Simulation summary

DFT (PBEsol) gives a neutral missing Mg atom (V$_\text{Mg}$) (site 3 of 3) in Mg$_3$YPd$_4$ (P4/mmm, tetragonal) (relative to the pure elements, supercell of 32 atoms) an E$_f$ of 2.69 eV.
r2SCAN+D3(BJ) predicts that the neutral F interstitial (F$_\text{i}$) in Zr$_2$Sn$_3$S$_3$Se$_7$ (Cm, monoclinic) (relative to the pure elements, supercell of 30 atoms) has an E$_f$ of -2.61 eV.
BEEF-vdW predicts that a neutral Ti-on-Co antisite (Ti$_\text{Co}$) (site 2 of 4) in TiWCo$_8$Al$_2$ (P3m1, trigonal) (relative to the pure elements, supercell of 36 atoms) (remark: doubtful: it includes the strain energy of another functional's geometry) has an E$_f$ of -0.42 eV.
hybrid DFT (HSE06) gives a neutral missing Sn atom (V$_\text{Sn}$) (site 3 of 6) in Sn$_6$Ge$_3$Si (Cm, monoclinic) (relative to the pure elements, supercell of 30 atoms) (remark: doubtful: it includes the strain energy of another functional's geometry) an E$_f$ of 1.80 eV.
DFT (LDA) gives a neutral Mo-on-Ti antisite (Mo$_\text{Ti}$) in TiMoSn (I4/mmm, tetragonal) (relative to the pure elements, supercell of 30 atoms) (remark: doubtful: it includes the strain energy of another functional's geometry) an E$_f$ of 0.98 eV.
DFT (PBEsol) gives a neutral missing Sc atom (V$_\text{Sc}$) in Sc$_2$Ta$_3$C$_4$ (C2/m, monoclinic) (relative to the pure elements, supercell of 27 atoms) an E$_f$ of 5.24 eV.
DFT (LDA) gives a neutral missing Ga atom (V$_\text{Ga}$) in RbGaBiH (P3m1, trigonal) (relative to the pure elements, supercell of 36 atoms) (remark: doubtful: it includes the strain energy of another functional's geometry) an E$_f$ of 1.47 eV.
DFT (r2SCAN) predicts that a neutral Ti-on-Zr antisite (Ti$_\text{Zr}$) (site 2 of 2) in ZrTiN$_2$ (P$\bar{3}$m1, trigonal) (relative to the pure elements, supercell of 48 atoms) has an E$_f$ of 0.08 eV.